Simulation summary

rev-vdW-DF2 gives the band of the O-H stretch of OH bonded to Si (3 modes per cell) at the reacting site before the step O-H* + SiMe3Cl → O-SiMe2Cl* + CH4 on OH-terminated α-cristobalite SiO2(101) with 4.9 single Si-OH groups per nm² (simulation cell of 1.6 nm²) (remark: such values missed their lab check in r2SCAN+rVV10) an intensity-weighted harmonic frequency ΣI_iω_i/ΣI_i of 3622 1/cm.
r2SCAN gives an O atom (neighbours Zn at 1.89 Å (which has 3 O), Zn at 1.98 Å (4 O), In at 2.11 Å (6 O); 3.25 Å from the defect) at an O vacancy (charge +1; the missing O was bonded to 1 In and 3 Zn; nearest metals In at 1.7 Å, Zn at 2.2 Å, Zn at 2.4 Å, Zn at 2.9 Å and Zn at 3.3 Å) in amorphous In-Zn oxide (In:Zn = 1:1) (remark: a learned potential made the glass; it may ionize in a larger cell; this form is never the stable one in HSE06) a local s spin magnetization inside the PAW sphere of 0.004 electrons and a spin-up minus spin-down p occupancy of the atom's PAW sphere of 0.054 electrons.
LAK with a full core hole on r2SCAN geometries predicts that an O atom (of a hydroxyl; neighbours Zn at 1.98 Å (which has 4 O), Zn at 1.99 Å (5 O), In at 2.13 Å (5 O); H at 1.030 Å; 1.03 Å from the defect) at interstitial H (charge +1; as a hydroxyl; nearest metals Zn at 2.4 Å, Zn at 2.5 Å, Zn at 2.6 Å, Ga at 2.6 Å and In at 2.6 Å) in InGaZnO4 (amorphous, quench rate = 270 K/ps) (remark: such values missed their lab check; a learned potential made the glass) has an O K-edge onset energy relative to that of the same atom in the defect-free cell of 2.15 eV and a shift in the center of gravity of the O K-edge absorption relative to the same atom without the defect of 1.53 eV.
r2SCAN+rVV10 predicts that a free-standing (001) film of 6 cation layers cut from tetragonal (P42/nmc) ZrO2 (indexed on a 3.6 × 3.6 × 5.2 Å cell, at +1.5% biaxial strain, bare) (remark: not checked against measurements; it may have no barrier to the lower form; only metastable) has a surface stress component parallel to the 5.16 Å lattice vector (positive = tensile) of -1.52 N/m, a surface stress f⊥ (perpendicular to the 5.16 Å cell edge, positive for tension) of -1.51 N/m and a surface shear stress magnitude along the 5.16 Å cell vector of 3.91 N/m.
rev-vdW-DF2 gives [Al(CH3CH(CH2)CH3)3Cl] adsorbed on the CoAl(110) slab with both Al and Co in its terminating layer a net QTAIM charge on the adsorbate of -0.64 e, a change in work function due to adsorption of one adsorbate per 1.6 nm² of -0.16 eV and a highest harmonic vibrational frequency of the adsorbate of 3004 1/cm.
CCSD(T)//ωB97X-D3(BJ) gives the gas-phase ion-pair formation e⁻ + RuMeCl3 → RuCl3⁻ + CH3⁺ + e⁻ (remark: not checked against measurements; a large triples correction; a ground state's spin is unsure) a reaction threshold energy from thermochemistry at 0 K of 8.05 eV.
ωB97X-D3(BJ) gives the transition state of the gas-phase ligand exchange SnCl4 + Al(C2H5)3 → Sn(C2H5)Cl3 + Al(C2H5)2Cl (singlet path) a bond-breaking Sn···Cl distance of 2.33 Å, a MBO of the breaking Sn–Cl bond of 0.83, a bond-breaking Al···C distance of 2.00 Å, a MBO of the breaking Al–C bond of 0.89, an incipient Sn–C bond distance of 3.01 Å and a Sn–C Mayer bond order (forming bond) of 0.19.
PBEsol on rescaled r2SCAN geometries gives a free-standing 1.06 nm thick (100) film of N1 Ti1 [Fm-3m] (5 monolayers) (remark: not checked against measurements) an energy ΔE above the bulk crystalline phase (T = 0 K) of 0.164 eV per atom and an excess energy normalized by the nominal surface area at 0 K of 1.49 J m-2.
PBE0-D3(BJ) on r2SCAN+rVV10 geometries gives the reaction Si-O + NH3 → Si-NH2 + H-O of one molecule with one Si-O bond in P-doped silica glass (PSG, atomic P/Si = 1/8, Si32P4O74 supercell) (for a single site chosen for its low-energy transition state, bond length 1.65 Å, the Si under attack bound to 4 O and the departing O to 1 P and 1 Si at 153° to that bond) (remark: not checked against measurements; the glass is a bond-switching model) a pre-reaction complex (PRC) formation energy from the free gas molecule and the empty glass host of -0.59 eV.
HSE06 on r2SCAN+rVV10 geometries gives monoclinic P21/c HfO2 with 12.5% cation-site Yb doping and 3.12% of O sites vacant for charge compensation (cell and ions relaxed to zero stress, single Hf28Yb4O62 SQS cell) (remark: not checked against measurements) an E − E_Pca2_1 of -49.0 meV per formula unit.
r2SCAN + T-matrix and Boltzmann transport gives a H-on-N substitution (HN) in β-Si3N4 [P63/m] (+2 charged defects on the threefold-axis N site (2c), 1×10^20 per cm³, phonon scattering by free carriers not included) (remark: this method missed its lab check on dopants that give free carriers; the defect's scattering is probably a little low; this method makes the pure crystal's conductivity far too high; rough, as a distortion around the defect is nearly unstable) an in-plane (⊥ c) lattice thermal conductivity at 300 K of 74.8 W/m·K and a lattice thermal conductivity along the c axis at 300 K of 151 W/m·K.
HSE06 gives polar orthorhombic (Pca21) ZrO2 with N on 3.12% of the anion sites and F on 3.12% of the anion sites (stress-free, Zr32O60N2F2 cell) (remark: not checked against measurements) an average ion-clamped dielectric constant ε∞ of 4.71.
DD-r2SCAN gives a F–vacancy defect pair (FO–VO) in rutile SnO2 [P42/mnm] (minimum-energy configuration at every charge state) (remark: the pair may not be bound; not checked against measurements) a relaxation volume of the defect with charge +3, electron chemical potential at the VBM of 1.9 Å3, a relaxation volume (charge state +3, electron reservoir at the CBM) of 27.8 Å3, a biaxial strain coefficient of the formation energy ((001) plane, tensile strain positive) in charge state +3, Fermi energy at the valence-band maximum of 44 meV/%, a lowest slope of formation energy vs. tensile strain among defect orientations, uniaxial stress along [100], charge +3, Fermi level at the valence band maximum of 6 meV/% and a maximum strain derivative of the defect formation energy over orientations, uniaxial tension along [100], charge state +3, Fermi level at the VBM of 11 meV/%.
r2SCAN+rVV10//rev-vdW-DF2 predicts that the surface reaction COOH_ads → CO_ads + OH_ads over Mo(111) (remark: not checked against measurements) has a ΔE_rxn (species adsorbed separately) of -1.06 eV.
LAK ΔSCF on r2SCAN geometries predicts that a metal with a share of the trapped electrons at an O vacancy holding one H (charge -1; with two electrons trapped on metals) in a-In-Zn-O (cation ratio In:Zn = 1:3) (remark: not checked against measurements; a learned potential made the glass; most sites may ionize in a larger cell; some sites include a lasting rearrangement of the glass; most sites are probably less stable than at charge +1) has an In 3d XPS BE shift variability between sites where the probed atom is In (1 SD, n = 5) of 0.22 eV and a Zn 2p XPS BE shift variability between sites where the probed atom is Zn (1 SD, n = 10) of 0.32 eV.
RPBE on rescaled r2SCAN geometries gives a free-standing 0.61 nm thick (110) film of NiAl [Pm-3m] (3 atomic layers, with 8.6 N atoms/nm² adsorbed in an ordered layer on the top face, 300 K, current along [1-10]) (remark: not checked against measurements) a ballistic conductance per width G/W at -0.2 eV relative to the Fermi level of 3.02 G₀/nm, a ballistic conductance per width G/W at -0.1 eV relative to the Fermi level of 3.13 G₀/nm, a ballistic conductance per width G/W at +0.1 eV relative to the Fermi level of 3.38 G₀/nm and a ballistic conductance per width G/W at +0.2 eV relative to the Fermi level of 2.58 G₀/nm.